Ni$_2$CoCu$_5$Al$_8$ in No. 38 | MACE-MPA-0 (machine-learned potential) | polycrystalline transverse sound velocity: 2.697 km s⁻¹ | Debye temperature from elastic constants: 388.6 K
ZrTi$_2$Pt$_2$NiGe$_3$ in No. 8 | MACE-MPA-0 (machine-learned potential) | polycrystalline transverse sound velocity: 2.573 km s⁻¹ | Debye temperature from elastic constants: 329.0 K
Ga$_4$Si$_2$TeSe in No. 82 | PET-OMAD-S (machine-learned potential) | polycrystalline transverse sound velocity: 2.508 km s⁻¹ | Debye temperature from elastic constants: 288.0 K
Li$_2$CdSiTe$_3$Se in No. 8 | GGA-PBEsol | polycrystalline transverse sound velocity: 1.594 km s⁻¹ | Debye temperature from elastic constants: 175.5 K
Ba2As5P in Cm | PET-OMat-S (machine-learned potential) | polycrystalline transverse sound velocity: 1.922 km s⁻¹ | Debye temperature from elastic constants: 208.6 K
V3Se2S2 in Cm | MACE-MPA-0 (machine-learned potential) | polycrystalline transverse sound velocity: 3.155 km s⁻¹ | Debye temperature from elastic constants: 404.4 K
Be$_2$SnSiSbAs$_3$ in No. 1 | r²SCAN | polycrystalline transverse sound velocity: 3.168 km s⁻¹ | Debye temperature from elastic constants: 372.5 K
InPd4BiSb2 in Imm2 | PET-MAD-S 1.6 (machine-learned potential) | polycrystalline transverse sound velocity: 1.389 km s⁻¹ | Debye temperature from elastic constants: 169.7 K
SrCaAuAsO6 in Cm | MACE-MPA-0 (machine-learned potential) | polycrystalline transverse sound velocity: 2.001 km s⁻¹ | Debye temperature from elastic constants: 283.3 K
K$_2$HfZrO$_6$ in No. 8 | MACE-MPA-0+D3(BJ) (machine-learned potential) | polycrystalline transverse sound velocity: 2.913 km s⁻¹ | Debye temperature from elastic constants: 397.1 K
SrPd$_3$CuAg in No. 194 | MACE-MPA-0 (machine-learned potential) | polycrystalline transverse sound velocity: 2.213 km s⁻¹ | Debye temperature from elastic constants: 274.3 K
Hf$_6$ZrTiN$_2$ in No. 225 | HISS | polycrystalline transverse sound velocity: 2.885 km s⁻¹ | Debye temperature from elastic constants: 363.5 K
YScTe$_4$ in No. 15 | PET-MAD-S 1.6 (machine-learned potential) | polycrystalline transverse sound velocity: 1.777 km s⁻¹ | Debye temperature from elastic constants: 186.0 K
Hf2Ti2Mn3Ir in Pmmm | SevenNet-0 (machine-learned potential) | polycrystalline transverse sound velocity: 2.079 km s⁻¹ | Debye temperature from elastic constants: 283.2 K
Ag$_{16}$SiGe in No. 12 | GFN1-xTB (tight binding) | polycrystalline transverse sound velocity: 1.353 km s⁻¹ | Debye temperature from elastic constants: 173.2 K
VCo$_8$ in No. 139 | GGA-PBEsol (remark: doubtful) | polycrystalline transverse sound velocity: 3.620 km s⁻¹ | Debye temperature from elastic constants: 548.8 K
Al$_2$SSe$_2$ in No. 44 | GGA-PBEsol | polycrystalline transverse sound velocity: 2.423 km s⁻¹ | Debye temperature from elastic constants: 278.5 K
Zn5Te2SSe2 in P1 | PET-MAD-S 1.6 (machine-learned potential) | polycrystalline transverse sound velocity: 2.298 km s⁻¹ | Debye temperature from elastic constants: 263.8 K
HfTiCrSi$_2$ in No. 65 | GGA-PBEsol | polycrystalline transverse sound velocity: 3.384 km s⁻¹ | Debye temperature from elastic constants: 458.1 K
La$_3$ScO$_6$ in No. 146 | r²SCAN | polycrystalline transverse sound velocity: 2.833 km s⁻¹ | Debye temperature from elastic constants: 377.4 K
Pt$_3$PdCoNiSi$_6$ in No. 6 | GGA-PBEsol | polycrystalline transverse sound velocity: 2.694 km s⁻¹ | Debye temperature from elastic constants: 380.5 K
CoNi$_5$Al$_9$ in No. 146 | PET-OMat-S (machine-learned potential) | polycrystalline transverse sound velocity: 4.110 km s⁻¹ | Debye temperature from elastic constants: 566.4 K
Ta3Nb3B8 in P-1 | PET-MAD-S 1.6 (machine-learned potential) | polycrystalline transverse sound velocity: 4.326 km s⁻¹ | Debye temperature from elastic constants: 649.3 K
Ga$_3$PtAg$_{12}$ in No. 229 | PET-MAD-S 1.6 (machine-learned potential) | polycrystalline transverse sound velocity: 1.442 km s⁻¹ | Debye temperature from elastic constants: 188.6 K